Compound, Space group, Case, Theory, Remark, Result
ScTl2BiSe4, P2/m, "neutral Tl-on-Bi antisite, 32-atom cell", HSE06, doubtful, calculated maximum gap around the Fermi energy 0.217 eV
monoclinic Sr2CdTeO6, #12, -, PBEsol, -, θ_D from the mean sound velocity 333.4 K
B1 SrO, -, "substitutional W impurity at the Sr site, sublattice concentration 1/16", r2SCAN, -, total magnetic moment per cell 1.999 Bohr magnetons; largest atomic spin magnetic moment 1.944 Bohr magnetons
AlB2-type HfB2, #191, "substitutional Fe impurity at the Hf site, sublattice concentration 1/8", PET-OMat-S (machine-learned potential), -, energy of substitution 3.7 eV
ZrCuAl, P-62m, "(10-10) surface, 11.3 Å film", r2SCAN, -, surface energy γ 2.2 J/m2
Hf2ZrS2Se4, C2/m, "sheet, 1 layer", HSE06+D3, -, E_vac − E_VBM 6.3 eV
rhombohedral LiAg2BiCl6, #146, "neutral missing Cl atom (site 1 of 2), 30-site supercell", DSH, doubtful, calculated maximum gap around the Fermi energy 2.065 eV
orthorhombic MgLa2O4 (110), #64, 12.5 Å thick film, LDA, doubtful: it includes the strain energy of another functional's geometry, surface energy γ 1.5 J/m2
orthorhombic FeCoNi5Pt, #71, -, r2SCAN, -, calculated E_gap 0.0 eV
monoclinic TeAsI, #11, "2D form, layer number N = 1", GW (G0W0 from r2SCAN), -, calculated E_gap 2.1 eV
rhombohedral CuO2Br (11-20), #166, 7.9 Å thick film, r2SCAN, doubtful: it includes the strain energy of another functional's geometry, surface energy γ 0.6 J/m2
rhombohedral Y8SiAs4S3, #166, "neutral interstitial Ne, 32-site supercell", r2SCAN, -, maximum host-atom displacement Δr_max 0.188 Å
Cs2ZnSi, Cmcm, "neutral Cu interstitial, 32-atom cell, from the pure elements", LDA, doubtful: it includes the strain energy of another functional's geometry, formation energy E_f 1.2 eV
monoclinic YScC3N6, #8, -, GLLB-SC, -, calculated E_gap 4.2 eV
Ga3AlP2As2, Amm2, "neutral As interstitial, 32-atom cell", r2SCAN, -, total magnetic moment per cell 1 Bohr magnetons; largest atomic spin magnetic moment 0.184 Bohr magnetons
MgFePO5, P1, "neutral Fe vacancy, 32-atom cell", PBEsol, -, total magnetic moment per cell 4 Bohr magnetons; largest atomic spin magnetic moment 2.829 Bohr magnetons
Fr2ScInBr6, Fm-3m, "Pb substituting for In, 1 in 4", r2SCAN, -, calculated maximum gap around the Fermi energy 2.265 eV; calculated gap between the highest occupied and lowest unoccupied levels 0.000 eV
tetragonal YFeC, #131, -, PBEsol+DMFT, -, maximum PM-phase persistent d-shell moment 1.367 Bohr magnetons; largest instantaneous d-shell moment m_inst 2.081 Bohr magnetons
orthorhombic NiAu5Cu6, #65, -, EAM (force field), -, polycrystalline shear modulus in the Voigt-Reuss-Hill approximation 31.30 GPa; isotropic Young's modulus in the Voigt–Reuss–Hill (VRH) scheme 86.36 GPa; Poisson's ratio from the Hill-averaged bulk and shear moduli 0.379; polycrystalline longitudinal sound velocity 3.380 km s⁻¹; polycrystalline transverse sound velocity 1.490 km s⁻¹; θ_D from the mean sound velocity 207.8 K
tetragonal CdHg2Zn2Se5, #119, -, r2SCAN+D4, -, directional harmonic mean hole mass ⟨1/m_h*⟩⁻¹ 0.134 m_e
hexagonal LaCo3CuC, #191, "substitutional B impurity at the C site, sublattice concentration 1/6", SCAN+rVV10, -, electronic density of states near the Fermi level (within about 0.4 eV) 0.712 states/eV per atom
cubic Fe11Si5, #221, "substitutional In impurity at the Fe site (next to 3 Fe and 5 Si), x_In = 4.55%", r2SCAN, -, electronic density of states near the Fermi level (within about 0.4 eV) 0.628 states/eV per atom; degree of spin polarisation around E_F -34.83 %; total magnetic moment per cell 42.6 Bohr magnetons; largest atomic spin magnetic moment 2.845 Bohr magnetons
MnPt2Se6, -, 2D form, PBEsol, -, E_vac − E_VBM 5.4 eV
orthorhombic Cd2SnO4, #55, "substitutional Au impurity at the Sn site, sublattice concentration 1/4", SCAN+rVV10, -, total magnetic moment per cell 0.939 Bohr magnetons; largest atomic spin magnetic moment 0.369 Bohr magnetons
tetragonal HfSiO4 (110), #141, 9.3 Å thick film, PBEsol, -, calculated min. direct gap 4.507 eV
monoclinic MnFe3Ni4, #10, "neutral missing Mn atom, 32-site supercell", HSE06, -, electronic density of states near the Fermi level (within about 0.4 eV) 0.359 states/eV per atom; degree of spin polarisation around E_F -39.51 %; total magnetic moment per cell 58.29 Bohr magnetons; largest atomic spin magnetic moment 3.893 Bohr magnetons
tetragonal Y5BSe4, #87, "neutral missing B atom, 40-atom host supercell, chemical potentials taken from the elemental phases", PET-MAD-S 1.6 (machine-learned potential), -, formation energy E_f 1.3 eV
rhombohedral Co3Ga4, #166, -, HSE06, doubtful: it includes the strain energy of another functional's geometry, ΔE_f 0.0 eV/atom
cubic MgScPtAu (110), #216, 6.9 Å thick film, PBEsol, -, surface energy γ 1.2 J/m2
cubic Hf3ZrCo4Ni4In4, #215, -, r2SCAN, -, calculated E_gap 0.0 eV
WMoSe2Te2, -, "neutral W antisite on the Mo site in a sheet, 36-atom host supercell, chemical potentials taken from the elemental phases", HSE06, -, formation energy E_f 0.5 eV
wolframite-type InTaO4, -, "substitutional Pt impurity at the Ta site, x_Pt = 12.5%", HSE06, -, calculated maximum gap around the Fermi energy 2.505 eV; calculated gap between the highest occupied and lowest unoccupied levels 1.354 eV; total magnetic moment per cell 1 Bohr magnetons; largest atomic spin magnetic moment 0.350 Bohr magnetons